{"compound": "amorphous InGaZnO4 of low density (5.24 g/cm³)", "system": "In atom (bonded to 5 O; 3.52 Å from the defect) at interstitial H (charge -1; as H on metal; nearest metals Zn at 1.6 Å, Zn at 2.6 Å, Ga at 2.7 Å, Zn at 3.1 Å and In at 3.1 Å)", "method": "LAK on r2SCAN geometries", "remark": "such values missed their lab check, which had only other elements; a learned potential made the glass; usually not the lowest form at this charge", "¹¹⁵In nuclear quadrupole coupling constant (C_Q) [MHz]": 204}
{"compound": "amorphous indium gallium zinc oxide with an atomic ratio of In:Ga:Zn = 3:1:2", "system": "In atom (bonded to 6 O; 3.95 Å from the defect) at interstitial H (charge -1; as a hydroxyl; nearest metals Ga at 2.3 Å, In at 2.7 Å, In at 2.7 Å, Zn at 3.1 Å and In at 3.2 Å)", "method": "DFT-r2SCAN", "remark": "such values missed their lab check, which had only other elements; a learned potential made the glass; metals trap two of the electrons, and in HSE06 such forms are almost never as stable as charge +1; includes a lasting rearrangement of the glass", "¹¹⁵In nuclear quadrupole coupling constant (C_Q) [MHz]": -251, "quadrupolar asymmetry": 0.41}
{"compound": "In2O3 in the amorphous phase", "system": "In atom (with a share of the trapped electrons; neighbours O at 2.08, 2.11, 2.19 and 2.45 Å; nearest metal In at 2.73 Å; 3.54 Å from the defect) at interstitial H (charge -1; as a hydroxyl; nearest metals In at 2.6 Å, In at 2.7 Å, In at 2.8 Å, In at 2.9 Å and In at 3.0 Å)", "method": "LAK on r2SCAN geometries", "remark": "such values missed their lab check, which had only other elements; a learned potential made the glass; metals trap two of the electrons, and in HSE06 such forms are almost never as stable as charge +1; includes a lasting rearrangement of the glass", "¹¹⁵In nuclear quadrupole coupling constant (C_Q) [MHz]": -305, "quadrupolar asymmetry": 0.44}
{"compound": "a-In-Zn-O (cation ratio In:Zn = 1:3)", "system": "In atom (bonded to 5 O; 3.18 Å from the defect) at an O vacancy holding two H (charge 0; as two H on metals; the missing O was bonded to 1 In and 3 Zn; nearest metals Zn at 1.9 Å, Zn at 2.1 Å, Zn at 2.2 Å, In at 2.3 Å and Zn at 3.0 Å)", "method": "DFT-r2SCAN", "remark": "such values missed their lab check, which had only other elements; a learned potential made the glass", "¹¹⁵In nuclear quadrupole coupling constant (C_Q) [MHz]": 287, "quadrupolar asymmetry": 0.45}
{"compound": "amorphous In-Ga oxide (In:Ga = 3:1)", "system": "In atom (bonded to 4 O; 3.46 Å from the defect) at an O vacancy (charge +2; the missing O was bonded to 2 In and 1 Ga; nearest metals In at 2.1 Å, Ga at 2.4 Å, In at 2.8 Å, In at 3.1 Å and In at 3.5 Å)", "method": "DFT-r2SCAN", "remark": "such values missed their lab check, which had only other elements; a learned potential made the glass; includes a lasting rearrangement of the glass", "¹¹⁵In nuclear quadrupole coupling constant (C_Q) [MHz]": -185, "quadrupolar asymmetry": 0.72}
{"compound": "amorphous indium gallium zinc oxide with an atomic ratio of In:Ga:Zn = 4:2:3", "system": "In atom (bonded to 5 O at 2.04 to 2.24 Å), pristine, quenched model 6", "method": "HSE06 on r2SCAN geometries", "remark": "such values missed their lab check, which had only other elements; a learned potential made the glass; the sign means little, as η is near 1", "¹¹⁵In nuclear quadrupole coupling constant (C_Q) [MHz]": 274}
{"compound": "amorphous In-Ga-Zn oxide (In:Ga:Zn = 2:1:3)", "system": "In atom (bonded to 6 O; 3.12 Å from the defect) at interstitial H (charge +1; as a hydroxyl; nearest metals In at 2.3 Å, Zn at 2.5 Å, In at 2.6 Å, Zn at 3.0 Å and In at 3.1 Å)", "method": "LAK on r2SCAN geometries", "remark": "such values missed their lab check, which had only other elements; a learned potential made the glass", "¹¹⁵In nuclear quadrupole coupling constant (C_Q) [MHz]": -186}
{"compound": "amorphous indium gallium zinc oxide with an atomic ratio of In:Ga:Zn = 4:1:1", "system": "In atom (neighbours O at 2.09, 2.14, 2.23, 2.28 and 2.29 Å; H at 2.02 Å; nearest metal Zn at 3.14 Å; 2.02 Å from the defect) at an O vacancy holding one H (charge +1; as H on metal; the missing O was bonded to 3 In and 1 Ga; nearest metals In at 2.2 Å, In at 2.2 Å, In at 2.3 Å, Ga at 2.4 Å and In at 3.1 Å)", "method": "HSE06 on r2SCAN geometries", "remark": "such values missed their lab check, which had only other elements; a learned potential made the glass", "¹¹⁵In nuclear quadrupole coupling constant (C_Q) [MHz]": 223, "quadrupolar asymmetry": 0.31}
{"compound": "amorphous In-Ga-Zn oxide (In:Ga:Zn = 3:1:1)", "system": "In atom (neighbours O at 2.14, 2.18, 2.24, 2.27 and 2.36 Å; H at 1.80 Å; nearest metal Ga at 3.04 Å; 1.8 Å from the defect) at an O vacancy holding one H (charge -1; as H on metal; the missing O was bonded to 3 In; nearest metals In at 1.8 Å, In at 1.9 Å, In at 2.1 Å, Ga at 3.5 Å and In at 3.7 Å)", "method": "HSE06 on r2SCAN geometries", "remark": "such values missed their lab check, which had only other elements; a learned potential made the glass; it may ionize in a larger cell; metals trap two of the electrons, and in HSE06 such forms are almost never as stable as charge +1", "¹¹⁵In nuclear quadrupole coupling constant (C_Q) [MHz]": -298, "quadrupolar asymmetry": 0.87}
{"compound": "amorphous indium gallium zinc oxide with an atomic ratio of In:Ga:Zn = 10:1:1", "system": "In atom (bonded to 6 O at 2.12 to 2.21 Å), pristine, quenched model 3", "method": "HSE06 on r2SCAN geometries", "remark": "such values missed their lab check, which had only other elements; a learned potential made the glass", "¹¹⁵In nuclear quadrupole coupling constant (C_Q) [MHz]": 73}
{"compound": "amorphous indium gallium zinc oxide with an atomic ratio of In:Ga:Zn = 5:1:3", "system": "In atom (bonded to 6 O; 2.59 Å from the defect) at interstitial H (charge -1; as a hydroxyl; nearest metals Zn at 2.4 Å, Ga at 2.5 Å, In at 2.6 Å, In at 2.7 Å and In at 2.8 Å)", "method": "LAK on r2SCAN geometries", "remark": "such values missed their lab check, which had only other elements; a learned potential made the glass; metals trap two of the electrons, and in HSE06 such forms are almost never as stable as charge +1", "¹¹⁵In nuclear quadrupole coupling constant (C_Q) [MHz]": 185}
{"compound": "a-In-Zn-O (cation ratio In:Zn = 2:1)", "system": "In atom (bonded to 5 O; 3.77 Å from the defect) at interstitial H (charge -1; as H on metal; nearest metals In at 1.8 Å, In at 1.9 Å, Zn at 2.9 Å, In at 3.0 Å and Zn at 3.4 Å)", "method": "DFT-r2SCAN", "remark": "such values missed their lab check, which had only other elements; a learned potential made the glass; usually not the lowest form at this charge", "¹¹⁵In nuclear quadrupole coupling constant (C_Q) [MHz]": 248, "quadrupolar asymmetry": 0.67}
{"compound": "amorphous indium gallium zinc oxide with an atomic ratio of In:Ga:Zn = 2:1:1", "system": "In atom (with a share of the trapped electrons; neighbours O at 2.14, 2.16, 2.28 and 2.60 Å; nearest metal In at 2.84 Å; 4.36 Å from the defect) at interstitial H (charge -1; as a hydroxyl; nearest metals Ga at 2.4 Å, In at 2.5 Å, In at 2.6 Å, Zn at 2.7 Å and In at 3.0 Å)", "method": "LAK on r2SCAN geometries", "remark": "such values missed their lab check, which had only other elements; a learned potential made the glass; it may ionize in a larger cell; metals trap two of the electrons, and in HSE06 such forms are almost never as stable as charge +1", "¹¹⁵In nuclear quadrupole coupling constant (C_Q) [MHz]": -375, "quadrupolar asymmetry": 0.53}
{"compound": "a-In-Ga-O (cation ratio In:Ga = 1:2)", "system": "In atom (bonded to 5 O at 2.07 to 2.21 Å), pristine, quenched model 2", "method": "DFT-r2SCAN", "remark": "such values missed their lab check, which had only other elements; a learned potential made the glass", "¹¹⁵In nuclear quadrupole coupling constant (C_Q) [MHz]": -186, "quadrupolar asymmetry": 0.86}
{"compound": "amorphous In-Ga-Zn oxide (In:Ga:Zn = 2:2:1)", "system": "In atom (neighbours O at 2.12, 2.16, 2.21, 2.41, 2.50 and 2.55 Å; H at 1.92 Å; nearest metal Ga at 2.97 Å; 1.92 Å from the defect) at interstitial H (charge -1; as H on metal; nearest metals In at 1.9 Å, In at 2.0 Å, Ga at 2.8 Å, Ga at 3.0 Å and In at 3.3 Å)", "method": "DFT-r2SCAN", "remark": "such values missed their lab check, which had only other elements; a learned potential made the glass; usually not the lowest form at this charge", "¹¹⁵In nuclear quadrupole coupling constant (C_Q) [MHz]": 306, "quadrupolar asymmetry": 0.12}
{"compound": "a-In-Zn-O (cation ratio In:Zn = 5:1)", "system": "In atom (bonded to 6 O at 2.04 to 2.42 Å), pristine, quenched model 1", "method": "DFT-r2SCAN", "remark": "such values missed their lab check, which had only other elements; a learned potential made the glass", "¹¹⁵In nuclear quadrupole coupling constant (C_Q) [MHz]": 254, "quadrupolar asymmetry": 0.66}
{"compound": "amorphous indium gallium zinc oxide with an atomic ratio of In:Ga:Zn = 5:1:6", "system": "In atom (bonded to 5 O; 3.60 Å from the defect) at an O vacancy (charge +2; the missing O was bonded to 2 In and 1 Zn; nearest metals Zn at 2.1 Å, In at 2.4 Å, In at 2.4 Å, Zn at 3.0 Å and In at 3.3 Å)", "method": "DFT-r2SCAN", "remark": "such values missed their lab check, which had only other elements; a learned potential made the glass; includes a lasting rearrangement of the glass", "¹¹⁵In nuclear quadrupole coupling constant (C_Q) [MHz]": 169, "quadrupolar asymmetry": 0.65}
{"compound": "amorphous indium gallium zinc oxide with an atomic ratio of In:Ga:Zn = 1:1:2", "system": "In atom (bonded to 5 O at 2.05 to 2.32 Å), pristine, quenched model 6", "method": "LAK on r2SCAN geometries", "remark": "such values missed their lab check, which had only other elements; a learned potential made the glass", "¹¹⁵In nuclear quadrupole coupling constant (C_Q) [MHz]": 312}
{"compound": "a-In-Ga-O (cation ratio In:Ga = 1:1)", "system": "In atom (bonded to 6 O; 3.42 Å from the defect) at interstitial H (charge -1; as a hydroxyl; nearest metals Ga at 2.5 Å, In at 2.6 Å, Ga at 2.8 Å, In at 3.2 Å and In at 3.3 Å)", "method": "DFT-r2SCAN", "remark": "such values missed their lab check, which had only other elements; a learned potential made the glass; metals trap two of the electrons, and in HSE06 such forms are almost never as stable as charge +1", "¹¹⁵In nuclear quadrupole coupling constant (C_Q) [MHz]": 255, "quadrupolar asymmetry": 0.40}
{"compound": "amorphous In-Zn oxide (In:Zn = 1:1)", "system": "In atom (bonded to 6 O at 2.08 to 2.30 Å), defect-free, quenched sample 3", "method": "LAK on r2SCAN geometries", "remark": "such values missed their lab check, which had only other elements; a learned potential made the glass", "¹¹⁵In nuclear quadrupole coupling constant (C_Q) [MHz]": -191}
{"compound": "amorphous indium gallium zinc oxide with an atomic ratio of In:Ga:Zn = 2:1:2", "system": "In atom (bonded to 6 O at 2.05 to 2.63 Å), pristine, quenched model 3", "method": "r2SCAN with semicore states", "remark": "such values missed their lab check, which had only other elements; a learned potential made the glass", "¹¹⁵In nuclear quadrupole coupling constant (C_Q) [MHz]": -293}